Task: estimate the r2SCAN+rVV10 result for Fm-3m MgS(100) on I-42d CuGaS2(110).
Answer: work of separation 0.613 J/m^2, shortest film–substrate distance 2.42 angstrom and interfacial dipole energy -1.34 eV

Task: estimate the r2SCAN+rVV10 result for P21/m ZrSe3(001) on P4mm BaTiO3(100).
Answer: work of separation 0.440 J/m^2, shortest film–substrate distance 2.94 angstrom and interfacial dipole energy -0.484 eV

Q: What does derived from HSE06 and from an estimate of the branch point (r2SCAN+rVV10) give for monoclinic SrGeS$_3$ in P2$_1$/c, No. 14?
A: The shifted BPE referenced to the bottom of the conduction band is -1.483 eV.

Q: What does r2SCAN+rVV10 give for tetragonal PrOBr (001) deposited on cubic GeTe (100)?
A: The work of separation is 0.370 J/m^2, the shortest film–substrate distance is 3.15 angstrom and the interfacial dipole energy is 0.0740 eV.

Q: What does r2SCAN+rVV10 give for cubic LaMg (110) deposited on rhombohedral GeTe (11$\bar{2}$0)?
A: The shortest film–substrate distance is 2.48 angstrom and the interfacial dipole energy is -0.886 eV.

Q: What does r2SCAN+rVV10 give for Pa-3 SrN2O6(100) on Pca21 ZrO2(110)?
A: The work of separation is 0.667 J/m^2, the shortest film–substrate distance is 2.28 angstrom and the interfacial dipole energy is 0.592 eV.

Q: What does r2SCAN+rVV10 give for NaCl-type NdN (100) deposited on tetragonal BaSrTi$_2$O$_6$ (110) [perovskite (100)]?
A: The work of separation is 1.41 J/m^2, the shortest film–substrate distance is 1.90 angstrom and the interfacial dipole energy is -1.87 eV.

Q: What does r2SCAN+rVV10 give for cubic ZnTe (100) deposited on tetragonal Cu$_2$HgSiTe$_4$ (001)?
A: The work of separation is 0.908 J/m^2, the shortest film–substrate distance is 2.55 angstrom and the interfacial dipole energy is 0.649 eV.

Q: What does r2SCAN+rVV10 give for YOBr on WSTe?
A: The E$_b$ is 13.5 meV/Å², the separation between the two sheets is 3.74 angstrom and the interface dipole potential step is -0.0701 eV.

Task: estimate the HSE06 + SOC result for the interface of In$_{0.8125}$Ga$_{0.1875}$P with In$_{0.875}$Ga$_{0.125}$As$_{0.625}$P$_{0.375}$, (001) orientation, at the in-plane lattice constant of InP.
Answer: conduction-band offset (In$_{0.875}$Ga$_{0.125}$As$_{0.625}$P$_{0.375}$ minus In$_{0.8125}$Ga$_{0.1875}$P) -0.350 eV, valence-band offset (In$_{0.8125}$Ga$_{0.1875}$P minus In$_{0.875}$Ga$_{0.125}$As$_{0.625}$P$_{0.375}$) -0.289 eV, calculated energy gap of In$_{0.8125}$Ga$_{0.1875}$P 1.37 eV and calculated energy gap of In$_{0.875}$Ga$_{0.125}$As$_{0.625}$P$_{0.375}$ 0.729 eV

Task: estimate the r2SCAN, harmonic result for Sc3InO in Pm-3m.
Answer: lowest zone-centre optical mode frequency calculated with r2SCAN (negative if imaginary) 153 cm^-1, frequency of the top phonon branch at Γ at the r2SCAN level, ignoring LO-TO splitting 450 cm^-1, min. cell-doubling phonon freq. (r2SCAN, imaginary as negative) 102 cm^-1, largest imaginary phonon frequency (r2SCAN, given as negative, 0 if none) 0 cm^-1, upper limit of the r2SCAN phonon spectrum 450 cm^-1 and ⟨ω$_{ph}$⟩ (r2SCAN) 224 cm^-1

Task: estimate the r2SCAN+rVV10 result for P63/mmc Cr2AlC(0001) on Pm-3m LaPd3(111).
Answer: work of separation 3.22 J/m^2, shortest film–substrate distance 2.52 angstrom and contact potential difference (CPD) 1.01 eV

Task: estimate the r2SCAN+rVV10 with HSE06 band edges result for the cubic SrO (100)/orthorhombic ScAlN$_2$ (110) [wurtzite (10-10)] interface, coincidence cell 3.
Answer: valence-band offset (SrO minus ScAlN$_2$) -1.12 eV and conduction-band offset (SrO minus ScAlN$_2$) -0.553 eV

Task: estimate the r2SCAN+rVV10 with HSE06 band edges result for the ε-ZnO$_2$H$_2$ (001)/TiO$_2$ (100) [P4$_2$/mnm] interface.
Answer: valence-band offset (ZnO$_2$H$_2$ minus TiO$_2$) -0.515 eV and conduction-band offset (ZnO$_2$H$_2$ minus TiO$_2$) 1.03 eV

Task: estimate the r2SCAN+rVV10 with HSE06 band edges result for Cmcm NiB(010) on Ia-3 Dy2O3(110) (remark: this method failed a lab check: a barrier's change between two metals on one substrate; 4f levels left out).
Answer: Φ$_{Bn}$ 2.69 eV and Φ$_{Bp}$ 2.80 eV

Q: What does r2SCAN+rVV10 give for body-centered cubic W (110) deposited on orthorhombic SrCO$_3$ (001)?
A: The shortest film–substrate distance is 2.07 angstrom and the interfacial dipole energy is 3.22 eV.

Task: estimate the r2SCAN+rVV10 with HSE06 band edges result for the trigonal BaMg$_2$As$_2$ (0001)/hexagonal ZnO (11$\bar{2}$0) interface.
Answer: valence-band offset (BaMg$_2$As$_2$ minus ZnO) 1.73 eV and conduction-band offset (BaMg$_2$As$_2$ minus ZnO) 0.778 eV

Q: What does HSE give for orthorhombic calcium bismuth tantalate in Cmc2$_1$, No. 36?
A: The calculated direct gap E$_g$^dir is 4.30 eV and the calculated band gap including spin-orbit coupling is 4.04 eV.

Q: What does r2SCAN+rVV10 give for fcc Cu (110) deposited on tetragonal Bi$_2$O$_2$Se (112) (remark: this method failed a lab check: work of separation)?
A: The work of separation is 1.31 J/m^2.

Q: What does r2SCAN+rVV10 give for ML Bi$_2$Te$_3$ contacted by Sc (0001) (remark: the sheet didn't stay whole)?
A: The unrelaxed separation energy per unit area is 4.06 J/m^2, the sheet-to-surface distance is 2.15 angstrom, the work function Φ of the contact is 3.70 eV and the vacuum level (VL) shift due to the added sheet is 0.823 eV.

Q: What does HSE give for rhombohedral Ca$_2$Pd$_3$O$_8$ in R$\bar{3}$m, No. 166?
A: The calculated direct gap E$_g$^dir is 2.82 eV.

Task: estimate the HSE result for monoclinic Mg$_2$Ge$_2$AsP$_3$ in C2, No. 5.
Answer: calculated direct gap E$_g$^dir 2.03 eV and calculated band gap including spin-orbit coupling 2.01 eV

Q: What does HSE06 + SOC give for the interface of InAs$_{0.5625}$P$_{0.4375}$ with In$_{0.75}$Ga$_{0.25}$As, (110) orientation, at the in-plane lattice constant of In$_{0.6875}$Ga$_{0.3125}$As?
A: The conduction-band offset (In$_{0.75}$Ga$_{0.25}$As minus InAs$_{0.5625}$P$_{0.4375}$) is -0.178 eV, the valence-band offset (InAs$_{0.5625}$P$_{0.4375}$ minus In$_{0.75}$Ga$_{0.25}$As) is -0.153 eV, the calculated energy gap of InAs$_{0.5625}$P$_{0.4375}$ is 0.769 eV and the calculated energy gap of In$_{0.75}$Ga$_{0.25}$As is 0.439 eV.

Task: estimate the r²SCAN result for HfZn5 in Cmmm.
Answer: volume 15.4 Å3/atom